Computed values

DFT (r2SCAN) gives Ge₇Sn₅ [No. 5] a shortest center-to-vertex distance in the Sn coordination polyhedron of 2.669 Å and a maximum first-shell bond length around tin of 2.881 Å. PBE+D3(BJ) predicts that SSnTe [No. 11] has a shortest center-to-vertex distance in the Sn coordination polyhedron of 2.615 Å and a maximum first-shell bond length around tin of 2.979 Å. DFT (r2SCAN) gives Ge₃Si₃Sn₂ [No. 8] a shortest center-to-vertex distance in the Sn coordination polyhedron of 2.566 Å and a maximum first-shell bond length around tin of 2.714 Å. DFT-PBE predicts that Ge₉Si₃Sn₄ [No. 8] has a shortest center-to-vertex distance in the Sn coordination polyhedron of 2.604 Å and a maximum first-shell bond length around tin of 2.795 Å. DFT-PBEsol gives PdNi3Sn4 [Pm] a shortest center-to-vertex distance in the Sn coordination polyhedron of 2.498 Å and a maximum first-shell bond length around tin of 2.805 Å. DFT-PBE gives GeO₄Sn [No. 14] a shortest center-to-vertex distance in the Sn coordination polyhedron of 2.057 Å and a maximum first-shell bond length around tin of 2.095 Å. DFT-PBEsol predicts that Cs6ZnSnS6 [Cm] has a shortest center-to-vertex distance in the Sn coordination polyhedron of 2.387 Å and a maximum first-shell bond length around tin of 2.418 Å. DFT-PBE predicts that Ge₄N₈SiSn [No. 12] has a shortest center-to-vertex distance in the Sn coordination polyhedron of 2.103 Å and a maximum first-shell bond length around tin of 2.119 Å. DFT-PBE predicts that Ag2CuSn [P21/m] has a shortest center-to-vertex distance in the Sn coordination polyhedron of 2.746 Å and a maximum first-shell bond length around tin of 3.291 Å. DFT (r2SCAN) predicts that C₆Si₅Sn [No. 8] has a shortest center-to-vertex distance in the Sn coordination polyhedron of 2.070 Å and a maximum first-shell bond length around tin of 2.131 Å. DFT-PBE gives O₈Si₃Sn [No. 12] a shortest center-to-vertex distance in the Sn coordination polyhedron of 2.017 Å and a maximum first-shell bond length around tin of 2.066 Å. DFT-PBEsol gives GeSn2N4 [Pm] a shortest center-to-vertex distance in the Sn coordination polyhedron of 2.007 Å and a maximum first-shell bond length around tin of 2.115 Å. DFT-PBEsol gives Ag₄NiPdSn₂ [No. 6] a shortest center-to-vertex distance in the Sn coordination polyhedron of 2.738 Å and a maximum first-shell bond length around tin of 3.080 Å.